When CuP2MoSe6 [C2/m] is calculated with rev-vdW-DF2, the density of states within about 0.4 eV of the Fermi level is 0.497 states/eV per atom, the spin polarisation near the Fermi level is -0.20 %, the largest spin moment on one atom is 0.196 μB and the energy relative to the C2 order is -12.63 meV/atom.
We ran PET-OMat-S (machine-learned potential) on Cd7HgSe7Te [P3m1] and found that its energy of formation is -0.54 eV/atom.
When Mo2Re2S7Se [P3m1] is calculated with rVV10, the volume is 18.8 Å³/atom.
We ran GGA-PBEsol on Ti4Pd [I4/mmm] and found that its density of states within about 0.2 eV of the Fermi level is 1.363 states/eV per atom.
We ran HSE on CoCu2In4 [R-3m] (remark: doubtful) and found that its energy of formation is 0.09 eV/atom.
When Y6IrO12 [R-3] (+3% uniaxial strain along [0001]) is calculated with GGA-PBEsol (remark: doubtful), the hole mass (harmonic mean over directions) is 3.249 m_e.
When AgCdGaTe2Se [Cc] is calculated with PBEsol+D3 (remark: doubtful: the gap is so narrow that the bands may be crossed or inverted), the theoretical smallest direct gap is 0.092 eV.
We ran r²SCAN on Mo2RhCo [P4/mmm] and found that its density of states within about 0.2 eV of the Fermi level is 0.526 states/eV per atom, its mean Fermi velocity is 6.244 10⁵ m/s, its shear modulus (Hill average) is 138.6 GPa, its Young's modulus (Hill average) is 357.0 GPa, its elastic constant C11 is 383.6 GPa and its elastic constant C12 is 263.1 GPa.
We ran HSE12s+SOC on PdSn6 [P4/mmm] (remark: doubtful) and found that its density of states within about 0.2 eV of the Fermi level is 0.436 states/eV per atom.
When BaGa4O7 [Pmn21] (-1% biaxial strain in the (001) plane) is calculated with r²SCAN, the hole mass (harmonic mean over directions) is 2.544 m_e, the energy relative to the unstrained cell is 1.195 meV/atom and the mean in-plane stress, positive in tension is -1.006 GPa.
We ran HSE on delafossite silver aluminium oxide [R-3m] (-2.4% uniaxial strain along [1-100], other dimensions held) and found that its mean distance to the nearest neighbour is 1.941 Å, its shortest distance from Al to its first shell of neighbours is 1.890 Å and its longest distance from Al to its first shell of neighbours is 1.916 Å.
When Ba2SrScO6 [Fm-3m] is calculated with optB88-vdW, the density of states within about 0.2 eV of the Fermi level is 1.661 states/eV per atom.
When Te3Se4 [C2/m] (at 6 GPa) is calculated with HSE06+D3(BJ), the theoretical band gap is 0.00 eV.
We ran r²SCAN on BaMg2LaFe [Imma] (C2/m order) and found that its volume is 28.1 Å³/atom.
When CMn2 [P-3m1] is calculated with GGA-PBEsol, the density of states within about 0.2 eV of the Fermi level is 0.997 states/eV per atom, the mean Fermi velocity is 2.339 10⁵ m/s, the spin polarisation near the Fermi level is 37.87 %, the shear modulus (Hill average) is 90.85 GPa, the Young's modulus (Hill average) is 236.1 GPa and the elastic constant C11 is 356.8 GPa.
We ran GGA-PBEsol on BaCaRuGaO6 [F-43m] (remark: not the ground state) and found that its volume is 11.9 Å³/atom.